Simulation summary

We ran PBEsol on rubidium thallium oxide (RbTlO2) (R3m) and found that its lowest optical phonon at the zone centre (negative if imaginary) is 65.64 cm⁻¹.